According to DFT-r2SCAN, the (10-12) surface of HfN (space group P63/mmc) has a workfunction of 3.86 eV. When HfN (Fm-3m) is measured, the work function is 3.7 eV. At the DFT-r2SCAN level, the (111) surface of Hf₂Si (space group Pnma) shows a workfunction of 4.16 eV.